NbN (#187), vacancy-mediated indium diffusion, substitutional on the N site, paired with a N vacancy, chemical potentials limited by the elemental phases or spontaneous vacancy formation, competing compounds neglected by optB86b-vdW on r²SCAN geometries (remark: the same calculation in r2SCAN missed its lab check; diffusion in real samples may be far faster) -> activation energy of diffusion with equilibrium vacancies, Nb-rich 4.40 eV, activation energy of diffusion with equilibrium vacancies, N-rich 7.07 eV
RuSi (#221), vacancy-mediated antimony diffusion, initial Sb substitution on the Ru sublattice with an Ru vacancy, most stable pair places Sb on a Si site, chemical-potential bounds set by the pure elements or zero vacancy formation energy, no other compounds considered by RPBE on r²SCAN geometries (remark: the same calculation in r2SCAN missed its lab check; may not be converged with the cell's size; an upper bound; diffusion in real samples may be far faster) -> activation energy of diffusion with equilibrium vacancies, Ru-rich 3.44 eV, activation energy of diffusion with equilibrium vacancies, Si-rich 2.97 eV
NiSi (#62), vacancy-mediated bismuth diffusion, Si sublattice, paired with V_Si, lattice parameters b < a < c, rich limits at the elemental references or the onset of spontaneous vacancy formation, other compounds not considered by optB86b-vdW on r²SCAN geometries (remark: the same calculation in r2SCAN missed its lab check; diffusion in real samples may be far faster) -> activation energy of diffusion with equilibrium vacancies, Ni-rich 1.56 eV, activation energy of diffusion with equilibrium vacancies, Si-rich 2.54 eV
Ru2Al3 (#139), vacancy-mediated titanium diffusion, substitutional on the Ru site, paired with a Ru vacancy, chemical potentials limited by the elemental phases or spontaneous vacancy formation, competing compounds neglected by PBEsol on r²SCAN geometries (remark: the same calculation in r2SCAN missed its lab check; a structure wasn't relaxed in its final electronic state; an upper bound; diffusion in real samples may be far faster) -> activation energy of diffusion with equilibrium vacancies, Ru-rich 5.51 eV, activation energy of diffusion with equilibrium vacancies, Al-rich 3.84 eV
Ni3Si (#221), vacancy-mediated manganese diffusion, substitutional on the Ni site, paired with a Ni vacancy, chemical potentials limited by the elemental phases or spontaneous vacancy formation, competing compounds neglected by PBEsol on r²SCAN geometries (remark: the same calculation in r2SCAN missed its lab check; an upper bound; diffusion in real samples may be far faster) -> activation energy of diffusion with equilibrium vacancies, Ni-rich 2.80 eV, activation energy of diffusion with equilibrium vacancies, Si-rich 2.09 eV
TaC (#225), vacancy-mediated scandium diffusion, substitutional on the Ta site, paired with a Ta vacancy, chemical potentials limited by the elemental phases or spontaneous vacancy formation, competing compounds neglected by PBEsol on r²SCAN geometries (remark: the same calculation in r2SCAN missed its lab check; a saddle isn't fully relaxed; diffusion in real samples may be far faster) -> activation energy of diffusion with equilibrium vacancies, Ta-rich 9.21 eV, activation energy of diffusion with equilibrium vacancies, C-rich 8.78 eV
AuAl2 (#225), vacancy-mediated zirconium diffusion, substitutional on the Al site, paired with an Al vacancy, chemical potentials limited by the elemental phases or spontaneous vacancy formation, competing compounds neglected by optB86b-vdW on r²SCAN geometries (remark: the same calculation in r2SCAN missed its lab check; diffusion in real samples may be far faster) -> activation energy of diffusion with equilibrium vacancies, Au-rich 1.76 eV, activation energy of diffusion with equilibrium vacancies, Al-rich 2.42 eV
Ni2Al3 (#164), vacancy-mediated potassium diffusion, substitutional on the Al site, paired with an Al vacancy, chemical potentials limited by the elemental phases or spontaneous vacancy formation, competing compounds neglected by r²SCAN (remark: this method missed its lab check; an upper bound; diffusion in real samples may be far faster) -> activation energy of diffusion with equilibrium vacancies, Ni-rich 2.19 eV, activation energy of diffusion with equilibrium vacancies, Al-rich 3.26 eV
WSi2 (#139), vacancy-mediated palladium diffusion, substitutional on the W site, paired with a W vacancy, chemical potentials limited by the elemental phases or spontaneous vacancy formation, competing compounds neglected by PBEsol on r²SCAN geometries (remark: the same calculation in r2SCAN missed its lab check; may not be converged with the cell's size; an upper bound; diffusion in real samples may be far faster) -> activation energy of diffusion with equilibrium vacancies, W-rich 9.55 eV, activation energy of diffusion with equilibrium vacancies, Si-rich 8.21 eV
Ag (#225), vacancy-mediated osmium diffusion, substitutional on the Ag site, paired with V_Ag by RPBE on r²SCAN geometries (remark: the same calculation in r2SCAN missed its lab check on differences between solutes) -> diffusion activation energy at the equilibrium vacancy concentration 1.98 eV, diffusion activation energy at constant vacancy concentration 1.35 eV
Au (Fm-3m), Cr migration by the vacancy mechanism, on Au's site, paired with a vacancy of Au by PBEsol on r²SCAN geometries (remark: the same calculation in r2SCAN missed its lab check on differences between solutes) -> diffusion activation energy at the equilibrium vacancy concentration 1.68 eV, diffusion activation energy at constant vacancy concentration 1.02 eV
ZrB2 (#191), vacancy-mediated vanadium diffusion, substitutional on the Zr site, paired with a Zr vacancy, chemical potentials limited by the elemental phases or spontaneous vacancy formation, competing compounds neglected by PBEsol on r²SCAN geometries (remark: the same calculation in r2SCAN missed its lab check; may not be converged with the cell's size; diffusion in real samples may be far faster) -> activation energy of diffusion with equilibrium vacancies, Zr-rich 11.11 eV, activation energy of diffusion with equilibrium vacancies, B-rich 7.87 eV
Ti2AlC (#194), vacancy-mediated vanadium diffusion, initial configuration V on Al site plus V(Al), ground-state pair has V shifted to the Ti site by RPBE on r²SCAN geometries (remark: the same calculation in r2SCAN missed its lab check; an upper bound; diffusion in real samples may be far faster) -> Ea for diffusion, equilibrium cv, vs. bulk Al 3.57 eV
TaN (#187), vacancy-mediated calcium diffusion, substitutional on the Ta site, paired with a Ta vacancy, chemical potentials limited by the elemental phases or spontaneous vacancy formation, competing compounds neglected by RPBE on r²SCAN geometries (remark: the same calculation in r2SCAN missed its lab check; a structure wasn't relaxed in its final electronic state; diffusion in real samples may be far faster) -> activation energy of diffusion with equilibrium vacancies, Ta-rich 5.81 eV, activation energy of diffusion with equilibrium vacancies, N-rich 3.92 eV
HfC (Fm-3m), Au migration by the vacancy mechanism, on C's site, paired with a vacancy of C, rich limits set by the pure elements or spontaneous vacancies, ignoring other compounds by RPBE on r²SCAN geometries (remark: the same calculation in r2SCAN missed its lab check; diffusion in real samples may be far faster) -> activation energy of diffusion with equilibrium vacancies, Hf-rich 3.51 eV, activation energy of diffusion with equilibrium vacancies, C-rich 4.64 eV
IrO2 (P42/mnm), Hf migration by the vacancy mechanism, on Ir's site, paired with a vacancy of Ir, rich limits set by the pure elements or spontaneous vacancies, ignoring other compounds by optB86b-vdW on r²SCAN geometries (remark: the same calculation in r2SCAN missed its lab check; a structure wasn't relaxed in its final electronic state; diffusion in real samples may be far faster) -> activation energy of diffusion with equilibrium vacancies, Ir-rich 7.58 eV, activation energy of diffusion with equilibrium vacancies, O-rich 4.74 eV
PtAl2 (#225), vacancy-mediated tantalum diffusion, substitutional on the Al site, paired with an Al vacancy, chemical potentials limited by the elemental phases or spontaneous vacancy formation, competing compounds neglected by PBEsol on r²SCAN geometries (remark: the same calculation in r2SCAN missed its lab check; diffusion in real samples may be far faster) -> activation energy of diffusion with equilibrium vacancies, Pt-rich 2.43 eV, activation energy of diffusion with equilibrium vacancies, Al-rich 3.73 eV
V2AlC (P63/mmc), Bi migration by the vacancy mechanism, on Al's site, paired with a vacancy of Al by RPBE on r²SCAN geometries (remark: the same calculation in r2SCAN missed its lab check; may not be converged with the cell's size; diffusion in real samples may be far faster) -> Ea for diffusion, equilibrium cv, vs. bulk Al 2.89 eV
ZrN (#225), vacancy-mediated iron diffusion, substitutional on the Zr site, paired with a Zr vacancy, chemical potentials limited by the elemental phases or spontaneous vacancy formation, competing compounds neglected by PBEsol on r²SCAN geometries (remark: the same calculation in r2SCAN missed its lab check; diffusion in real samples may be far faster) -> activation energy of diffusion with equilibrium vacancies, Zr-rich 5.88 eV, activation energy of diffusion with equilibrium vacancies, N-rich 2.90 eV
NbAl3 (#139), aluminum vacancy hopping, self-diffusion, X-rich limits taken at the pure elements or where vacancies form spontaneously, without other compounds of the system by optB86b-vdW on r²SCAN geometries (remark: the same calculation in r2SCAN missed its lab check; diffusion in real samples may be far faster) -> activation energy of diffusion with equilibrium vacancies, Nb-rich 2.46 eV, activation energy of diffusion with equilibrium vacancies, Al-rich 3.02 eV
TiAl3 (#139), vacancy-mediated molybdenum diffusion, initial Mo substitution on the Al sublattice with an Al vacancy, most stable pair places Mo on a Ti site, chemical-potential bounds set by the pure elements or zero vacancy formation energy, no other compounds considered by optB86b-vdW on r²SCAN geometries (remark: the same calculation in r2SCAN missed its lab check; a lower, disordered structure isn't counted; an upper bound; diffusion in real samples may be far faster) -> activation energy of diffusion with equilibrium vacancies, Ti-rich 2.72 eV, activation energy of diffusion with equilibrium vacancies, Al-rich 3.26 eV
W2C (#162), vacancy-mediated scandium diffusion, substitutional on the W site, paired with a W vacancy, chemical potentials limited by the elemental phases or spontaneous vacancy formation, competing compounds neglected by r²SCAN (remark: this method missed its lab check; diffusion in real samples may be far faster) -> activation energy of diffusion with equilibrium vacancies, W-rich 4.53 eV, activation energy of diffusion with equilibrium vacancies, C-rich 4.49 eV
Ta2C (P-3m1), In migration by the vacancy mechanism, on Ta's site, paired with a vacancy of Ta, rich limits set by the pure elements or spontaneous vacancies, ignoring other compounds by optB86b-vdW on r²SCAN geometries (remark: the same calculation in r2SCAN missed its lab check; diffusion in real samples may be far faster) -> activation energy of diffusion with equilibrium vacancies, Ta-rich 8.33 eV, activation energy of diffusion with equilibrium vacancies, C-rich 7.33 eV
Ta2AlC (P63/mmc), Mn migration by the vacancy mechanism, on Al's site, paired with a vacancy of Al by optB86b-vdW on r²SCAN geometries (remark: the same calculation in r2SCAN missed its lab check; diffusion in real samples may be far faster) -> Ea for diffusion, equilibrium cv, vs. bulk Al 3.85 eV